Calculated properties

Crystal & Symmetry & System & Method & Remark & Result \\
\hline
FeNbAs2Cl2 & P-6m2 & - & DFT-LDA & - & mean density of states in a window of roughly ±0.2 eV centred on E_F 0.631 states/eV per atom; largest single-site spin moment (m_max) 0.000 μ_B \\
Ag3Cu2In & P-6m2 & +1.5% biaxial strain in the (0001) plane & GGA-PBE & doubtful & mean density of states in a window of roughly ±0.2 eV centred on E_F 0.268 states/eV per atom; elastic strain energy 3.376 meV/atom \\
TaV2N3 & P-6m2 & - & AM05 & doubtful & mean density of states in a window of roughly ±0.2 eV centred on E_F 0.118 states/eV per atom \\
VPt2Se6 & P-3m1 & - & rev-vdW-DF2 & - & mean density of states in a window of roughly ±0.2 eV centred on E_F 0.405 states/eV per atom; spin polarisation near the Fermi level 67.33 %; largest single-site spin moment (m_max) 1.452 μ_B \\